Computed values

compound  space group  functional  result
Ti2Ni4P3  P-62m  PET-MAD, harmonic, on a structure that the potential relaxed and DFT didn't  lowest optical phonon at Γ (negative if imaginary) by a learned potential 94 cm⁻¹; highest phonon at Γ without the LO shift by a learned potential 508 cm⁻¹; lowest phonon among the waves that double the cell (negative if imaginary) by a learned potential 54 cm⁻¹; most imaginary phonon (negative, or 0 if there is none) by a learned potential 0 cm⁻¹; top of the phonon spectrum by a learned potential 508 cm⁻¹; mean phonon frequency by a learned potential 241 cm⁻¹
Nb5Si2  P21/m  PET-MAD, harmonic, on a structure that the potential relaxed and DFT didn't  lowest optical phonon at Γ (negative if imaginary) by a learned potential 38 cm⁻¹; highest phonon at Γ without the LO shift by a learned potential 437 cm⁻¹; lowest phonon among the waves that double the cell (negative if imaginary) by a learned potential 19 cm⁻¹; most imaginary phonon (negative, or 0 if there is none) by a learned potential 0 cm⁻¹; top of the phonon spectrum by a learned potential 437 cm⁻¹; mean phonon frequency by a learned potential 226 cm⁻¹
RbSr2AsI2  P-3m1  PET-MAD, harmonic, on a structure that the potential relaxed and DFT didn't  lowest optical phonon at Γ (negative if imaginary) by a learned potential 46 cm⁻¹; highest phonon at Γ without the LO shift by a learned potential 170 cm⁻¹; lowest phonon among the waves that double the cell (negative if imaginary) by a learned potential 28 cm⁻¹; most imaginary phonon (negative, or 0 if there is none) by a learned potential 0 cm⁻¹; top of the phonon spectrum by a learned potential 182 cm⁻¹; mean phonon frequency by a learned potential 92 cm⁻¹
TaRh3Ge3  Pnma  PET-MAD, harmonic, on a structure that the potential relaxed and DFT didn't  lowest optical phonon at Γ (negative if imaginary) by a learned potential 26 cm⁻¹; highest phonon at Γ without the LO shift by a learned potential 287 cm⁻¹; lowest phonon among the waves that double the cell (negative if imaginary) by a learned potential 16 cm⁻¹; most imaginary phonon (negative, or 0 if there is none) by a learned potential 0 cm⁻¹; top of the phonon spectrum by a learned potential 287 cm⁻¹; mean phonon frequency by a learned potential 161 cm⁻¹
BaCaPd2O5  P21  PET-MAD, harmonic, on a structure that the potential relaxed and DFT didn't  lowest optical phonon at Γ (negative if imaginary) by a learned potential 15 cm⁻¹; highest phonon at Γ without the LO shift by a learned potential 625 cm⁻¹; lowest phonon among the waves that double the cell (negative if imaginary) by a learned potential 7 cm⁻¹; most imaginary phonon (negative, or 0 if there is none) by a learned potential 0 cm⁻¹; top of the phonon spectrum by a learned potential 642 cm⁻¹; mean phonon frequency by a learned potential 303 cm⁻¹
Zr3BN5  Pbam  PET-MAD, harmonic, on a structure that the potential relaxed and DFT didn't  lowest optical phonon at Γ (negative if imaginary) by a learned potential 24 cm⁻¹; highest phonon at Γ without the LO shift by a learned potential 1093 cm⁻¹; lowest phonon among the waves that double the cell (negative if imaginary) by a learned potential 46 cm⁻¹; most imaginary phonon (negative, or 0 if there is none) by a learned potential 0 cm⁻¹; top of the phonon spectrum by a learned potential 1106 cm⁻¹; mean phonon frequency by a learned potential 442 cm⁻¹
RbLi3TiS4  P-43m  a learned potential, harmonic, on a structure that the potential relaxed and DFT didn't  lowest optical phonon at Γ (negative if imaginary) by a learned potential 94 cm⁻¹; highest phonon at Γ without the LO shift by a learned potential 493 cm⁻¹; lowest phonon among the waves that double the cell (negative if imaginary) by a learned potential -9 cm⁻¹; top of the phonon spectrum by a learned potential 514 cm⁻¹
BiCoGaO6  P321  PET-OMat, harmonic, on a structure that the potential relaxed and DFT didn't  lowest optical phonon at Γ (negative if imaginary) by a learned potential 95 cm⁻¹; highest phonon at Γ without the LO shift by a learned potential 656 cm⁻¹; lowest phonon among the waves that double the cell (negative if imaginary) by a learned potential 65 cm⁻¹; most imaginary phonon (negative, or 0 if there is none) by a learned potential 0 cm⁻¹; top of the phonon spectrum by a learned potential 658 cm⁻¹; mean phonon frequency by a learned potential 352 cm⁻¹
InGaSb4  Cm  a learned potential, harmonic, on a structure that the potential relaxed and DFT didn't  lowest optical phonon at Γ (negative if imaginary) by a learned potential 5 cm⁻¹; highest phonon at Γ without the LO shift by a learned potential 231 cm⁻¹; lowest phonon among the waves that double the cell (negative if imaginary) by a learned potential 2 cm⁻¹; most imaginary phonon (negative, or 0 if there is none) by a learned potential 0 cm⁻¹; top of the phonon spectrum by a learned potential 231 cm⁻¹; mean phonon frequency by a learned potential 123 cm⁻¹
ZrGaSi2  Cmcm  PET-MAD, harmonic, on a structure that the potential relaxed and DFT didn't  lowest optical phonon at Γ (negative if imaginary) by a learned potential 70 cm⁻¹; highest phonon at Γ without the LO shift by a learned potential 408 cm⁻¹; lowest phonon among the waves that double the cell (negative if imaginary) by a learned potential 32 cm⁻¹; most imaginary phonon (negative, or 0 if there is none) by a learned potential 0 cm⁻¹; top of the phonon spectrum by a learned potential 419 cm⁻¹; mean phonon frequency by a learned potential 218 cm⁻¹
palladium monocarbide  P-3  PET-MAD, harmonic, on a structure that the potential relaxed and DFT didn't  lowest optical phonon at Γ (negative if imaginary) by a learned potential 4 cm⁻¹; highest phonon at Γ without the LO shift by a learned potential 1498 cm⁻¹; lowest phonon among the waves that double the cell (negative if imaginary) by a learned potential -27 cm⁻¹; most imaginary phonon (negative, or 0 if there is none) by a learned potential -27 cm⁻¹; top of the phonon spectrum by a learned potential 1522 cm⁻¹
Ba2SmMgN3  C2/m  PET-OMat, harmonic, on a structure that the potential relaxed and DFT didn't  lowest optical phonon at Γ (negative if imaginary) by a learned potential 23 cm⁻¹; highest phonon at Γ without the LO shift by a learned potential 526 cm⁻¹; lowest phonon among the waves that double the cell (negative if imaginary) by a learned potential 11 cm⁻¹; most imaginary phonon (negative, or 0 if there is none) by a learned potential 0 cm⁻¹; top of the phonon spectrum by a learned potential 543 cm⁻¹; mean phonon frequency by a learned potential 237 cm⁻¹